Computed values

| Formula | Symmetry | Method | N(E) within ~0.2 eV of E_F [states/eV per atom] | Mean Fermi speed [10⁵ m/s] |
|---|---|---|---|---|
| SiTa₃ | Pm-3m | DFT-LDA | 0.963 | 3.161 |